[optB88-vdW//rev-vdW-DF2] reaction chd* → cyclo[CH2CHCHCHCHCH]* + H* on Ru(0001) precovered with 1.3 PhEt per nm², 1.59 nm² cell, PhEt: ethylbenzene, chd: 1,3-cyclohexadiene (remark: the same calculation in rev-vdW-DF2 missed its lab check on clean surfaces' barriers; any barrier to entering the layer is left out): E_TS − E(gas-phase reactant) = -1.83 eV
[HSE06] cubic GaAl3P4 (gallium aluminum phosphide) (space group P-43m, No. 215), Co in an interstitial position, chemically ordered alloy (remark: a lower state may be missing; this method missed its lab check on levels): ZPL for capture of a valence-band hole (initial charge state 0) = 2.08 eV, reorganization energy for hole capture by the q = 0 defect = 0.41 eV, free-to-bound emission peak (radiative hole capture, initial q = 0) = 1.67 eV, emission bandwidth at 300 K for hole capture by a center of charge 0 = 0.35 eV
[HSE06] cubic Al4 As1 Sb3 (space group P-43m, No. 215), Cr in an interstitial position, chemically ordered alloy (remark: a lower state may be missing; a further charge may be stable; this method missed its lab check): minimum stable charge state = 0.00 e
[ωB97M-V/SMD//B3LYP-D4] wet-etch step in which aqueous OH⁻ breaks the Ge-Si bond of the SiGe cluster model Ge(SiH3)(OH)2-SiH3, 1 further explicit water, etchant at 1 mol/L, associative path (remark: this method missed its lab check; with so few waters the separated reactants lie too high, so the etchant seems too reactive): relative Gibbs energy of the pre-reactive complex (25 °C, separated reactants as zero) = -9.0 kJ/mol, relative Gibbs energy of TS1 (Ge-O bond forming and H transfer, 25 °C, separated reactants taken as zero) = 10.4 kJ/mol, ΔG of the first intermediate (adduct) vs. separated reactants at 25 °C = 1.4 kJ/mol, ΔG of TS2 vs. separated reactants (Ge–Si cleavage, 25 °C) = 48.1 kJ/mol, Gibbs free energy change at 25 °C from the separated reactants to the second intermediate, with the bond broken and a new group bonded to the central atom = 38.6 kJ/mol, ΔG(separated reactants → H-transfer TS3) at 25 °C = 50.1 kJ/mol
[HSE06 on r2SCAN geometries] non-crystalline InGaZnO4 formed by cooling at 3 kelvin per picosecond, In atom (neighbours O at 2.07, 2.11, 2.13, 2.20, 2.39 and 2.40 Å; nearest metal Zn at 2.84 Å; 5.5 Å from the defect) at an O vacancy with one H 2.8 Å away (charge 0; as H on metal; the missing O was bonded to 1 Ga and 3 Zn; the metals nearest to the vacant site are Zn at 1.9 Å, In at 2.2 Å, Zn at 2.6 Å, Zn at 2.7 Å and Zn at 3.1 Å) (remark: not checked against measurements; a learned potential made the glass; it may ionize in a larger cell; this method's Ga and In couplings were 30 to 70% too small in two measured radicals; the isotropic part lacks core polarization; this form is never the stable one in HSE06): ¹¹⁵In Fermi contact hyperfine coupling = 71.5 MHz, A_min(¹¹⁵In) (hyperfine principal value of smallest magnitude) = 69.7 MHz, intermediate-magnitude principal value of the ¹¹⁵In hyperfine tensor = 69.8 MHz, principal hyperfine parameter A_ii of ¹¹⁵In (largest in magnitude) = 75.1 MHz
[r2SCAN+rVV10] lone Mn ad-atom directly on TaC(100), with no layer in between: shortest distance to an C atom at the most stable adsorption site = 2.02 Å, vertical distance above the outermost atom of the clean surface, at the minimum-energy site = 1.96 Å, net atomic charge from Bader analysis at the most stable site = 0.29 e, adatom local spin magnetic moment, magnitude, by Hirshfeld analysis at the energetically most favorable site = 4.70 μB
[HSE06] m-HfO2, pair made of a La substitutional on Hf and an Al substitutional on Hf, charge -1, spin 1/2, about C1 symmetry, nucleus: O with 1 O at 2.11 Å and 3 Hf at 2.12 to 2.15 Å, 2.11 Å from the atom with the most spin (remark: this charge is never the stable one): oxygen-17 hyperfine interaction tensor eigenvalue closest to zero = 3.12 MHz, oxygen-17 hyperfine interaction tensor eigenvalue with the middle absolute value = 3.60 MHz, largest-magnitude principal value of the ¹⁷O hyperfine tensor = -235 MHz, core-polarisation term of the isotropic ¹⁷O HFCC = 68.0 MHz
[HSE06 ΔSCF on r2SCAN+rVV10 geometries] α-cristobalite SiO2(101) with 4.9 single silanols per nm², O atom (in C7H9MgO3; bonded to C and O; one of 2 alike) of the adsorbed product of the step O-Mg(EtCp)* + O3 → O-Mg(EtCpO3)* (earlier: Mg(EtCp)2 binds at O-H and loses EtCp as EtCpH), coverage 0.61 per nm² (remark: its lab check passed, but had no case like this; the product may have lower forms; less sure, as electrons probably drifted into a level that the hole pulls down): O 1s core-level binding energy (CLBE, from the surface's pre-adsorption vacuum level, aligned to one measured peak) = 538.19 eV, binding energy offset of the oxygen 1s photoemission peak from the substrate's own peak = 0.24 eV
[transition-state theory on HSE06-D3(BJ)//r2SCAN+rVV10] bare GaP(110), etch step *Ga + *PH2 + HCl(g) → *Ga-Cl + PH3(g) (HCl turning PH2 into PH3; once the site has reacted with 2 HCl), 1.25 nm² cell (remark: not checked against measurements; a lower path may exist; the products lie above the transition state; the saddle may be that of another motion): log10 of the rate constant (s⁻¹) from the adsorbed state at 25 °C = 0.2, log10 of the rate constant (s⁻¹) from the adsorbed state at 250 °C = 5.7, log10 of the rate constant (s⁻¹) from the adsorbed state at 600 °C = 8.7
[HSE06] cubic B1 N1 (space group F-43m, No. 216), pair made of a B vacancy and a C substitutional on N, charge 0, spin 1, about C3v symmetry, nucleus: N with 3 B at 1.53 Å, with the most spin, mean of 3 alike: a_iso(¹⁴N) = 25.4 MHz, ¹⁴N anisotropic hyperfine constant b (A∥ = a + 2b) = 15.1 MHz, C_Q(¹⁴N) = 2.22 MHz, EFG asymmetry parameter η = 0.02, Voronoi atomic spin population ρ = 0.566 electrons, s-orbital spin population in the atom's PAW sphere = 0.025 electrons
[LAK on r2SCAN geometries] amorphous In-Ga-O with In:Ga = 1:5, Ga atom (bonded to 4 O; to 5 O without the defect; 2.04 Å from the defect) at an O vacancy (charge +2; the missing O was bonded to 3 Ga; nearest metals Ga at 2.0 Å, Ga at 2.0 Å, Ga at 2.3 Å, Ga at 2.8 Å and Ga at 3.0 Å) (remark: such values missed their lab check; a learned potential made the glass): ⁷¹Ga quadrupolar coupling constant C_Q = 16.9 MHz
[PBE0-D3(BJ) on r2SCAN+rVV10 geometries] non-crystalline La2Si2O7, reaction Si-O + HBr → Si-Br + H-O of one molecule with one Si-O bond, single site picked for low TS energy, d(Si–O) = 1.68 Å, attacked Si coordination 4 O, leaving O coordination 2 Si + 1 La, angles to the bond at that O = 115°, 122° (remark: the same calculation in r2SCAN+rVV10 missed its lab check on reaction energies; a learned potential made the glass; other bonds change too; the search is unsure in glasses with a metal; the molecule splits at another bond first): reaction energy relative to the gas-phase molecule and the pristine glass (negative = exothermic) = 0.61 eV
[DLPNO-CCSD(T)/CBS//B3LYP-D4 plus ωB97M-V/SMD solvation] SiF3-CH2Cl cluster (modelling a low-k film, as deposited or after a plasma) undergoing H3O⁺-assisted hydrolysis of its Si-C bond in water, 3 additional explicit water molecules, 1 M etchant, associative mechanism (remark: this method missed its lab check; probably too high, as the hydronium must stay beside the bond): relative Gibbs energy of the pre-reactive complex (25 °C, separated reactants as zero) = 39.6 kJ/mol, relative Gibbs energy of TS1 (Si-O bond forming and H transfer, 25 °C, separated reactants taken as zero) = 93.9 kJ/mol, ΔG of the adduct intermediate with respect to the separate reactants at 25 °C = 75.3 kJ/mol, ΔG of TS2 relative to the separated reactants (Si–O formation, Si–C cleavage and H transfer, 25 °C) = 194.4 kJ/mol, ΔG(separated reactants → product complex) at 25 °C = -51.0 kJ/mol
[RPBE//r2SCAN+rVV10] hydroxylated α-phase Al2O3(0001) at 15.3 bridging OH per nm², reaction O-TiCl3* + H2O → O-TiCl2(OH)* + HCl (co-reactant's ligand exchange; following O-H* + TiCl4 → O-TiCl3* + HCl; the grafted Ti is bonded to one O and two OH of the surface), A_cell = 1.37 nm² (remark: r2SCAN+rVV10 missed its lab check on barriers): E_a (from the adsorbed state) = 0.87 eV, energy of the transition state with respect to the infinitely separated reactants = 0.54 eV, transition-state energy relative to the adsorbed products = 0.58 eV, overall activation energy (maximum energy increase from any state to any later state, including desorption) = 0.87 eV
[r2SCAN on r2SCAN+rVV10 geometries] (111) face of TiN with NH filling all positions of the missing next nitrogen layer, C atom (bonded to 3 H and C; one of 3 alike) of intact adsorbed AlEt3, 1.08 nm⁻² coverage (remark: an idealized termination): Q_Bader of C (ground state) = 0.01 e
[RPBE] Au self-diffusion along the Σ5 (210)[001] symmetric tilt boundary in fcc Au (remark: the same calculation in r2SCAN missed its lab check): E_a along [001], with any defect formation energy included = 0.43 eV, E_a along [1-20], with any defect formation energy included = 0.44 eV